We ran harmonic transition-state theory on RPBE//rev-vdW-DF2 on the reaction Hf(CH3O)(MeCp)2(CH3)* → Hf(CH3O)(MeCp)(CH3)* + (MeCp)* on Hf/N-terminated HfN(100) (remark: only an estimate, as no saddle converged; the reactant is unbound in this method, so this means little) and found that its log10 of the rate constant of the forward reaction in s⁻¹ at 200 °C is 10.5, its log10 of the rate constant of the forward reaction in s⁻¹ at 300 °C is 11.0 and its log10 of the rate constant of the forward reaction in s⁻¹ at 400 °C is 11.3. When the Mo solute atom at the (110) surface of cubic tungsten (W) (space group Im-3m) (unreconstructed, with the step along [1-11], on the vicinal (5 4 -1) surface with terraces 11.6 Å wide, one Mo per 8.2 Å of step, with Mo attached to the step as an adatom) is calculated with r²SCAN+rVV10 on rescaled PBEsol geometries, the atomic magnetic moment of molybdenum is 0.0 Bohr magnetons. When Ca/Hf co-substituted wurtzite Al₀.₆₇Sc₀.₃₃N with cation-site fractions of 8.33% Ca and 8.33% Hf (stress-free, one quasi-random Al24Sc16Hf4Ca4N48 cell, uniform polarization reversal through the layered hexagonal structure) is calculated with GGA-PBEsol (remark: the same calculation in r2SCAN+rVV10 missed its lab check; real films switch at far lower fields), the ideal coercive field from the steepest point of the switching energy profile, forward is 4.6 MV/cm and the intrinsic switching field from the maximum slope of the energy path, backward is 3.2 MV/cm. When the band of the rock of CH3 bonded to N (the highest in wavenumber of 3 such; one mode per cell) at the reacting site before the step NMe2* → MeN=CH2* + H* (earlier: NMe2 is adsorbed alone) on Ru(0001) (clean) (1.0 nm² cell) is calculated with rev-vdW-DF2 (remark: such values missed their lab check in r2SCAN+rVV10), the ω_harm is 1168 1/cm. When gaseous TiF2(NH3) (name: amminedifluorotitanium) is calculated with binary-encounter-Bethe (BEB) theory on G0W0 levels//ωB97X-D3(BJ) (remark: not checked against measurements), the peak total electron-impact ionisation cross-section is 9.95 Å² and the electron energy at the ionization cross section maximum is 94 eV. We ran r²SCAN on HSE06 geometries on Ag at an interstitial site in alpha-alumina (charge 0, spin 1/2, about C3 symmetry, nucleus: O with 4 Al at 1.86 to 1.99 Å, 3.39 Å from the atom with the most spin, mean of 3 alike) (remark: this charge is never the stable one) and found that its nuclear quadrupole coupling constant of ¹⁷O is 2.31 MHz and its Voronoi spin population of the atom is 0.006 electrons. We ran DD-RSH-CAM on Pt at an interstitial site in tetragonal ordered In₀.₅Al₀.₅P (space group P-4m2) (remark: a lower state may be missing; this method missed its lab check) and found that its lowest value of q among the stable charge states is 0.00 e. When the band of the skeletal bend at CH bonded to two C and two Mo (the lower in wavenumber of 2 such; 2 modes per cell) at the reacting site before the step C5H5* → C5H4* + H* (earlier: Cp is adsorbed alone) on bare Mo(110) (1.1 nm² cell) is calculated with r²SCAN+rVV10 (remark: such values missed their lab check in r2SCAN+rVV10), the harmonic wavenumber of the lowest mode in the band is 560 1/cm and the harmonic wavenumber of the highest mode in the band is 569 1/cm. We ran LAK with a full core hole on r²SCAN geometries on an O atom (neighbours Ga at 1.89 Å (which has 4 O), Zn at 2.01 Å (4 O), Zn at 2.03 Å (5 O), In at 2.12 Å (6 O)) in a-InGaZnO (In:Ga:Zn = 1:1:2) (defect-free, quenched sample 6, 1 eV broadening, energy scale calibrated to ZnO's measured peak) (remark: such values missed their lab check; a learned potential made the glass) and found that its oxygen K-edge photoabsorption onset (defined by σ reaching 0.25 Mb) is 532.22 eV, its center of mass of the O K-edge XAS spectrum between 528 and 548 eV is 538.82 eV, its E_peak (O K-edge XAS, peak 1 of 2) is 536.0 eV and its O K-edge XAS peak position (peak 2 of 2) is 542.9 eV. We ran RPBE//rev-vdW-DF2 on the reaction Rh(acac)(cod)* → Rh(cyclo[CH2CH2CHCHCH2CHCHCH])(acac)* + H* on Rh(111) precovered with 5.7 CO per nm² (1.57 nm² cell, acac: acetylacetonate, cod: 1,5-cyclooctadiene) (remark: the reactant is unbound in this method, so this means little) and found that its transition-state energy relative to the adsorbed reactant is 1.11 eV. When a Ga dopant on a Sn site in ordered inverse spinel zinc orthostannate (space group P4₁22) (with the pure elements as reservoirs) is calculated with r²SCAN with HSE06 band edges (remark: not checked against measurements), the formation energy with the Fermi level at midgap is 0.87 eV and the stable charge state q at midgap E_F is -1 e. We ran PBEsol (partly with r²SCAN force constants) + T-matrix and Boltzmann transport on a S dopant on a N site in β-silicon nitride (2c (on the threefold axis) N site, charge -1, no free-carrier scattering, 1e20 defects/cm³, averaged over directions) (remark: the same calculation in r2SCAN missed its lab check on dopants that give free carriers; this method makes the pure crystal's conductivity far too high) and found that its phonon thermal conductivity at 300 K with the defect's mass mismatch but unchanged force constants is 136 W/(m K). We ran RPBE-D3(0) on r²SCAN+rVV10 geometries on a single Si atom on free-standing monolayer 1H-MoS₂ with two S vacancies, one per face, as close together as possible (at the transition state for passing through) (remark: bonds of the sheet break open) and found that its total magnetic moment is 4 Bohr magnetons. When an O atom (neighbours Zn at 1.89 Å (which has 4 O), Zn at 1.92 Å (4 O), In at 2.15 Å (5 O); 3.09 Å from the defect) at an O vacancy holding one H (charge -1; as H on metal; the missing O was bonded to 2 In and 2 Zn; nearest metals In at 2.2 Å, In at 2.3 Å, Zn at 2.4 Å, Ga at 2.9 Å and Zn at 3.0 Å) in a-InGaZnO (In:Ga:Zn = 2:1:3) is calculated with LAK ΔSCF on r²SCAN geometries (remark: not checked against measurements; a learned potential made the glass; it may ionize in a larger cell; metals trap two of the electrons, and in HSE06 such forms are almost never as stable as charge +1; without the cell's charged background, about 0.2 eV higher per unit of positive charge), the O 1s XPS binding energy shift vs. the mean over O atoms in the defect-free film is -0.47 eV. When the reaction TiCp2* + H* → Ti(Cp)* + CpH* on Si-terminated C49-TiSi2(021) (axes a < c < b) is calculated with rev-vdW-DF2 (remark: the saddle is only one stage's, and another may be higher; DFT didn't follow the whole path), the breaking Ti-C bond distance at the TS is 2.33 Å, the C···H distance in the TS geometry (bond making) is 1.51 Å, the magnitude of the TS imaginary frequency with the slab atoms held fixed is 840 1/cm, the net Bader charge of the adsorbate at the transition state is -0.60 e and the ZPE correction to E_a,fwd is -0.07 eV. When Y on Nb's site in NbC (space group Fm-3m) is calculated with r²SCAN, the Y Bader charge is 1.73 e, the atomic magnetic moment of yttrium is 0 Bohr magnetons, the Ω_rel is 6.8 Å³ and the shortest Y-C interatomic distance is 2.33 Å. When a Si atom (bonded to 4 C at 1.81 to 1.90 Å; bonded to the added C; 5.8 Å into the 4H-SiC from the interface at the Si face (0001) of 4H-SiC) at interstitial C (charge -2; 6.6 Å into the 4H-SiC from the interface at the Si face (0001) of 4H-SiC) in a stack of SiO₂ on the polar planes of SiC (4H polytype) is calculated with r²SCAN ΔSCF on HSE06 geometries (remark: atoms' shifts narrowly missed their lab check; one small model of the interface; the frozen core made Si's shifts 12% too large in test molecules), the E_B(Si 2p, with defect) − E_B(Si 2p, same atom without defect) is -1.07 eV. When the vacancy-La pair (V_O–La_Zr) in monoclinic zirconia (charge -2, spin 1/2, on the O site with 3 Zr at a mean 2.09 Å, about C1 symmetry, nucleus: Zr with 7 O at 2.11 to 2.26 Å, 3.27 Å from the atom with the most spin) is calculated with HSE, the Voronoi spin population of the atom is 0.152 electrons, the s-orbital spin population in the atom's PAW sphere is 0.012 electrons, the site-projected net spin of p character (PAW sphere) is 0.001 electrons, the integrated d spin density inside the atomic PAW sphere is 0.102 electrons and the f-electron spin density integrated over the atomic PAW sphere is 0.001 electrons. We ran HSE on interstitial Al in MgO (space group Fm-3m) (charge +1) and found that its on-site IFC of Al (softest axis) is 21.1 eV/Å², its intermediate principal on-site spring constant k_mid of aluminum is 21.1 eV/Å² and its largest eigenvalue of the on-site force-constant matrix of Al is 29.7 eV/Å². When gaseous AlCl2(hmds) (name: (bis(trimethylsilyl)amido)dichloroaluminium) is calculated with r²SCAN-D4//ωB97X-D3(BJ) (remark: not checked against measurements), the ionization energy (adiabatic) is 8.18 eV, the adiabatic electron affinity is 0.96 eV and the anion vertical electron detachment energy (VEDE) is 2.38 eV. When V_Sc-mediated Ca_Sc diffusion in cubic scandium oxide (path: the lowest for long-range travel, charge -4) is calculated with r²SCAN (remark: the pair may not be bound; a rival form or path lies close; not checked against measurements), the volume of migration, defined as +∂E_m/∂p is 0.7 Å³, the biaxial strain sensitivity of the activation energy for migration, (001) plane, tension positive, signed minimum over orientations is -86 meV/%, the dE_m/dε for in-plane biaxial strain, (001) plane (ε > 0 in tension, max. over orientations) is 54 meV/%, the min. dE_m/dε over orientations (uniaxial stress ∥ [110], tensile ε > 0) is -58 meV/% and the highest change in migration barrier per unit tensile strain over all orientations, uniaxial stress along [110] is 100 meV/%. When one impact of a neutral 50 eV Ar atom on low-quartz SiO₂(0001) with 9.7 geminal silanols per square nanometre, in which 6.3 OH per square nanometre have been exchanged for F (incident along the normal, on a line that passes 0.42 Å from F at the top and 1.70 Å from H 0.1 Å below the top, slab at 0 K, depths below the host's highest atom, negative above it) is calculated with r²SCAN molecular dynamics (remark: the total energy wasn't well conserved; one trajectory, not a mean), the slab KE at t = 0.8 fs is 0.00 eV, the slab KE at t = 5 fs is 0.00 eV, the slab KE at t = 9.2 fs is 0.04 eV, the slab KE at t = 13.5 fs is 2.01 eV, the slab KE at t = 16.2 fs is 9.00 eV and the slab KE at t = 20.2 fs is 22.00 eV. When Zn₂SnO₄ (P₄₁₂₂) with Ga at 1.5×10²¹ cm⁻³ on 6.25% of Zn sites (periodic array of neutral dopants, site beside 6 O, at the undoped r2SCAN lattice, site symmetry 2, no spin-orbit coupling) is calculated with HSE06 on r²SCAN geometries (remark: not checked against measurements), the theoretical intrinsic band gap of the host material is 3.226 eV. We ran r²SCAN on the recoil ejection of Si(NH2) from the surface of amorphous Si₂N₂O with NH₂, OH and NH at 1.7, 3.4 and 3.4 per nm² respectively (kick along the outward normal to the group Si(NH2) as a whole, which has 2 Si-O and 1 Si-N bonds to the surface and whose Si lies 2.33 Å below the highest atom, 1.18 nm² cell at 0 K) (remark: a learned potential made the glass) and found that its average Bader charge on the bonded N neighbours prior to recoil is -2.30 e and its average Bader charge on the bonded O neighbours prior to recoil is -1.63 e. When an O atom (bonded to 1 In, 1 Ga and 1 Zn; to 2 Ga and 1 Zn without the defect; 3.00 Å from the defect) at an O vacancy with one H 2.7 Å away (charge -1; as H on metal; the missing O was bonded to 1 In, 1 Ga and 1 Zn; the metals nearest to the vacant site are In at 1.3 Å, Ga at 1.6 Å, Zn at 2.7 Å, In at 3.1 Å and Ga at 3.4 Å) in amorphous InGaZnO4 (cooled at 270 K/ps) is calculated with r²SCAN (remark: not checked against measurements; a learned potential made the glass; metals trap two of the electrons, and in HSE06 such forms are almost never as stable as charge +1; without the cell's charged background, about 0.2 eV higher per unit of positive charge; with the core hole its sign may differ), the O 1s XPS binding energy shift (initial-state approximation) referenced to the mean of all O sites in the defect-free film is -0.23 eV and the initial-state O 1s core-level binding energy shift relative to the same atom in the defect-free structure is -0.33 eV. We ran G0W0@ωB97X-D3(BJ)//ωB97X-D3(BJ) on gaseous PdF2 (name: palladium difluoride) (remark: not checked against measurements; a ground state's spin is unsure) and found that its E_B of occupied level 13 (numbered from the HOMO, degenerate levels grouped) is 16.0 eV, its E_B of occupied level 14 (numbered from the HOMO, degenerate levels grouped) is 16.3 eV, its E_B of occupied level 15 (numbered from the HOMO, degenerate levels grouped) is 16.4 eV, its E_B of occupied level 16 (numbered from the HOMO, degenerate levels grouped) is 17.5 eV, its E_B of occupied level 17 (numbered from the HOMO, degenerate levels grouped) is 35.0 eV and its E_B of occupied level 18 (numbered from the HOMO, degenerate levels grouped) is 35.6 eV. We ran TASK on C_O with an additional H near the a-SiO₂/a-InGaZnO₄ interface, model 2 (6.6 Å into the amorphous InGaZnO4 from interface 1) (remark: one site in one model; a metastable level in HSE06; the glass itself may hold the carrier; the passivant doesn't stay bonded at the defect; includes a wider rearrangement of the stack; the same calculation in HSE06 missed its lab check) and found that its (+1/0) charge transition level above the VBM of amorphous InGaZnO₄ is 1.58 eV. When interstitial H near the interface of HfO2 on Ge(001) (0.4 Å into the Ge from interface 2, the lower (001) face of Ge against HfO2, bonded to 1 O at charge +1, bonded to 1 O at charge -1) is calculated with TASK (remark: one site in one model; one charge is only metastable; includes a wider rearrangement of the stack; its rebonding leaves an atom further out short of a bond; the H stays a proton, with its electrons on the stack's own atoms; its depth differs with its charge; the same calculation in HSE06 missed its lab check), the 0/-1 CTL with respect to the VBM of Ge is -1.13 eV. When a neutral B atom on Ga's site in clean GaAs(001)-β2(2×4) (2.55 nm² cell) is calculated with r²SCAN+rVV10 (remark: this method missed its lab check), the sixth-to-second-layer segregation energy for the fourfold site, negative if favorable is 0.19 eV, the energy of segregation from the sixth to the second atomic layer at a threefold site, negative when favourable is -0.09 eV and the segregation energy to the 4th atomic layer from the 6th (negative = energetically favored) is -0.07 eV. When a single oxygen vacancy near the interface between (100)-oriented orthorhombic HfO₂ and the amorphous Al₂O₃ beneath it (5.1 Å into the amorphous Al2O3 from interface 2, at a site bonded to 3 Al) is calculated with r²SCAN (remark: one site in one model; a lower structure may be missing; the same calculation in HSE06 missed its lab check), the (+2/0) charge transition level above the VBM of orthorhombic HfO₂ is 2.49 eV. We ran LAK on r²SCAN geometries on an O atom (bonded to 1 In, 2 Ga and 1 Zn; 2.91 Å from the defect) at an O vacancy holding one H (charge -1; as H on metal; the missing O was bonded to 1 In and 2 Ga; nearest metals Ga at 1.9 Å, In at 2.0 Å, Ga at 2.5 Å, Zn at 2.7 Å and In at 3.1 Å) in a-InGaZnO (In:Ga:Zn = 1:2:1) (remark: such values missed their lab check; a learned potential made the glass; metals trap two of the electrons, and in HSE06 such forms are almost never as stable as charge +1; includes a lasting rearrangement of the glass) and found that its C_Q (e²qQ/h) of ¹⁷O is -2.23 MHz. When the aqueous cleavage of the Si-N bond of Si(NHSiH3)F2-NHSiH3 (a cluster model of silicon nitride) by HO2⁻ (keeping its O-O bond) (3 further explicit waters, etchant at 1 mol/L, associative path) is calculated with LC-ωPBE-D3(BJ)/SMD//B3LYP-D4 (remark: this method missed its lab check), the Gibbs energy change ΔG for forming the prereaction complex from the separated reactants at 25 °C is 19.9 kJ/mol, the free energy of the Si–O bond-forming transition state TS1 relative to the isolated reactants at 25 °C is 31.3 kJ/mol, the Gibbs free energy at 25 °C of adduct intermediate Int1 referenced to the infinitely separated reactants is -24.8 kJ/mol, the free energy of intermediate 2 (an adduct) with respect to the isolated reactants at 25 °C is 5.2 kJ/mol, the ΔG(separated reactants → Si-N cleavage TS3) at 25 °C is 26.2 kJ/mol and the free energy of the product complex with respect to the isolated reactants at 25 °C is -48.5 kJ/mol.